Simulation summary

W(110) (clean surface), reaction [C4H7O]* + Mo(PhEt)2 → [C4H7O]Mo(PhEt)* + PhEt (Mo(PhEt)2 = bis(ethylbenzene)molybdenum) at a full inhibitor layer of butanal (bound by butanal → C4H7O* + ½ H2; 4.0 per nm²), 1.48 nm² surface unit cell, gas-phase pressure of 10 Pa by transition-state theory on optB88-vdW//r2SCAN+rVV10 (remark: not checked against measurements; a structure isn't fully relaxed; from a constrained structure, not a true saddle; with estimated vibrations) => log10 of the first-order rate constant for reaction of the adsorbed species, in s⁻¹, at 250 °C -5.8
a-HfO₂ slab with 6.7 surface OH per nm², reaction [C2H3O2]* + Hf(MeCp)2Me(OMe) → Me* + [C2H3O2]Hf(MeCp)2(OMe)* (Hf(MeCp)2Me(OMe) = methoxo(methyl)bis(methylcyclopentadienyl)hafnium) at a full inhibitor layer of acetic acid (bound by AcOH + OH* → C2H3O2* + H2O; 6.7 per nm²), less one molecule per cell,, 1.19 nm² surface unit cell, gas-phase pressure of 10 Pa by transition-state theory on rev-vdW-DF2//r2SCAN+rVV10 (remark: not checked against measurements; one patch of a glass that a learned potential made; with estimated vibrations) => log10 of the first-order rate constant for reaction of the adsorbed species, in s⁻¹, at 250 °C -7.3
(0001) surface of wurtzite CoO bearing 5.7 bridging OH groups per square nanometre, representing cobalt native oxide, reaction [C5H7O2]* + Ru(tmm)(CO)3 → [C5H7O2]Ru(tmm)(CO)2* + CO (Ru(tmm)(CO)3 = tricarbonyl(trimethylenemethane)ruthenium) at a full inhibitor layer of acetylacetone (enol) (bound by Hacac + OH* → C5H7O2* + H2O; 2.8 per nm²), 1.40 nm² surface unit cell, gas-phase pressure of 10 Pa by transition-state theory on HSE06-D3(BJ)//r2SCAN+rVV10 (remark: not checked against measurements; from a constrained structure, not a true saddle; other bonds change too; with estimated vibrations) => log10 of the first-order rate constant for reaction of the adsorbed species, in s⁻¹, at 250 °C -33.3
a-Ta₂O₅ slab with 4.7 surface OH per nm², reaction [C5H13O2Si]* + Ru(tmm)(CO)3 → [C5H13O2Si]Ru(tmm)(CO)2* + CO (Ru(tmm)(CO)3 = tricarbonyl(trimethylenemethane)ruthenium) at a full inhibitor layer of trimethoxy(propyl)silane (bound by Si(nPr)(OMe)3 + H* → SiC5H13O2* + CH4O; 1.6 per nm²), 1.27 nm² surface unit cell, gas-phase pressure of 10 Pa by transition-state theory on rev-vdW-DF2//r2SCAN+rVV10 (remark: not checked against measurements; an unconfirmed saddle; one patch of a glass that a learned potential made; the slab has a lower form; with estimated vibrations) => log10 of the first-order rate constant for reaction of the adsorbed species, in s⁻¹, at 250 °C -4.9
β-Si₃N₄(0001) with 6.0 Si-H/nm² and 6.0 NH/nm², reaction N-H* + SiMe3(NMe2) → N-SiMe3* + HNMe2 (SiMe3(NMe2) = (dimethylamino)trimethylsilane), 1.50 nm² surface unit cell, gas-phase pressure of 10 Pa by transition-state theory on optB88-vdW//r2SCAN+rVV10 (remark: r2SCAN+rVV10 missed its lab check on sticking probabilities) => log10 of the first-order rate constant for reaction of the adsorbed species, in s⁻¹, at 250 °C -12.5
a-SiO₂ slab with 4.1 surface OH per nm², reaction [C2H3O2]* + HfCl4 → Cl* + [C2H3O2]HfCl3 at a full inhibitor layer of acetic acid (bound by AcOH + OH* → C2H3O2* + H2O; 3.4 per nm²), 1.45 nm² surface unit cell, gas-phase pressure of 10 Pa by transition-state theory on ωB97M-V//r2SCAN+rVV10 (remark: not checked against measurements; an unconfirmed saddle; one patch of a glass that a learned potential made; the slab has a lower form; with estimated vibrations) => log10 of the first-order rate constant for reaction of the adsorbed species, in s⁻¹, at 250 °C 1.5
m-ZrO₂(-111) hydroxylated with 4.5 bridging OH nm⁻², reaction Ru(tmm)(CO)3 → Ru(tmm)(CO)2* + CO (Ru(tmm)(CO)3 = tricarbonyl(trimethylenemethane)ruthenium) at a full inhibitor layer of trimethoxy(propyl)silane (bound by Si(nPr)(OMe)3 + H* → SiC5H13O2* + CH4O; 2.3 per nm²), 1.33 nm² surface unit cell, gas-phase pressure of 10 Pa by transition-state theory on HSE06-D3(BJ)//r2SCAN+rVV10 (remark: not checked against measurements; from a constrained structure, not a true saddle; with estimated vibrations) => log10 of the first-order rate constant for reaction of the adsorbed species, in s⁻¹, at 250 °C -41.2
Cu(111) (clean surface), reaction Ru(EtCp)(NC4H4) → Ru(EtCp)* + NC4H4* (Ru(EtCp)(NC4H4) = (ethylcyclopentadienyl)(pyrrolyl)ruthenium), 0.88 nm² surface unit cell, gas-phase pressure of 10 Pa by transition-state theory on optB88-vdW//r2SCAN+rVV10 (remark: r2SCAN+rVV10 missed its lab check on sticking probabilities; a lower, reacted state exists; crowded by its periodic images) => log10 of the first-order rate constant for reaction of the adsorbed species, in s⁻¹, at 250 °C 0.9
amorphous WO₃ slab with a surface OH density of 4.1 per nm², modeling the native oxide on tungsten, reaction O-[C5H13O2Si]* + Ru(EtCp)2 → O-Ru(EtCp)* + [C5H13O2Si]EtCp (Ru(EtCp)2 = bis(ethylcyclopentadienyl)ruthenium) at a full inhibitor layer of trimethoxy(propyl)silane (bound by Si(nPr)(OMe)3 + H* → SiC5H13O2* + CH4O; 2.0 per nm²), less one molecule per cell,, 1.46 nm² surface unit cell, gas-phase pressure of 10 Pa by transition-state theory on rev-vdW-DF2//r2SCAN+rVV10 (remark: not checked against measurements; from a constrained structure, not a true saddle; one patch of a glass that a learned potential made; with estimated vibrations) => log10 of the first-order rate constant for reaction of the adsorbed species, in s⁻¹, at 250 °C -37.5
Cu₂O(100) with bridging OH at an areal density of 5.6/nm², standing in for copper's native oxide, reaction Hf(NMe2)4 → Hf(NMe2)3* + NMe2* (Hf(NMe2)4 = tetrakis(dimethylamido)hafnium) at a full inhibitor layer of 3-hexyne (bound by hexyne + H* → C6H11*; 2.8 per nm²), less one molecule per cell,, 1.43 nm² surface unit cell, gas-phase pressure of 10 Pa by transition-state theory on rev-vdW-DF2//r2SCAN+rVV10 (remark: not checked against measurements; an unconfirmed saddle; with estimated vibrations) => log10 of the first-order rate constant for reaction of the adsorbed species, in s⁻¹, at 250 °C -2.6
a-Al₂O₃ slab with 7.2 surface OH per nm², reaction C3H9Si* + H2 → C3H10Si + H* at a full inhibitor layer of chlorotrimethylsilane (bound by SiMe3Cl + H* → SiC3H9* + HCl; 2.7 per nm²), 1.11 nm² surface unit cell, gas-phase pressure of 10 Pa by transition-state theory on ωB97M-V//r2SCAN+rVV10 (remark: r2SCAN+rVV10 missed its lab check on layers' densities and losses; one patch of a glass that a learned potential made; the slab has a lower form; with estimated vibrations) => log10 of the first-order rate constant for reaction of the adsorbed species, in s⁻¹, at 250 °C -12.0
amorphous MoO3 with 4.1 OH per nm² (a model of molybdenum's native oxide), reaction Hf(NMe2)4 → Hf(NMe2)3* + NMe2* (Hf(NMe2)4 = tetrakis(dimethylamido)hafnium) at a full inhibitor layer of acetic acid (bound by AcOH + OH* → C2H3O2* + H2O; 4.1 per nm²), 1.46 nm² cell, gas at 10 Pa by transition-state theory on HSE06-D3(BJ)//r2SCAN+rVV10 (remark: not checked against measurements; a lower path may exist; from a constrained structure, not a true saddle; includes a rearrangement of the surface; one patch of a glass that a learned potential made; other bonds change too; the reference layer relaxed to a lower form; with estimated vibrations) => log10 of the first-order rate constant for reaction of the adsorbed species, in s⁻¹, at 250 °C 0.7